freestanding (011)-oriented monoclinic ZrO₂ (P21/c) thin film with a thickness of 16 cation layers, before adsorption | r2SCAN+rVV10 (remark: not checked against measurements) | mean interplanar spacing of cation planes 7 and 8 over both film surfaces, indexed from each surface inwards: 1.552 angstrom | mean interplanar spacing of cation planes 8 and 9 over both film surfaces, indexed from each surface inwards: 2.148 angstrom
polar o-phase (Pca21) Hf₀.₅Zr₀.₅O₂ (001) film with 8 layers of metal ions and vacuum on both sides, P along c, Hf and Zr ordered on alternate planes, 1×2 in-plane supercell, transfer of 1 O²⁻ per 53 Å² from the negative side to the positive side | r2SCAN+rVV10 (remark: not checked against measurements) | cation layer 7–8 spacing (numbering from the +P face): 2.550 angstrom
freestanding (100)-oriented rutile TiO₂ (P42/mnm) film 10 cation layers thick, before adsorption | r2SCAN+rVV10 (remark: not checked against measurements) | interplanar spacing of cation planes 7 and 8, indexed from the surface with the higher vacuum energy level: 2.275 angstrom | interplanar spacing of cation planes 8 and 9, indexed from the surface with the higher vacuum energy level: 2.333 angstrom | interplanar spacing of cation planes 9 and 10, indexed from the surface with the higher vacuum energy level: 2.239 angstrom
polar o-phase (Pca21) HfO₂ (001) film with 8 layers of metal ions and vacuum on both sides, c-axis polarization, per 26 Å² cell: 1 extra OH⁻ on the positive side, 1 extra H⁺ on the negative side | r2SCAN+rVV10 (remark: not checked against measurements) | cation layer 7–8 spacing (numbering from the +P face): 2.487 angstrom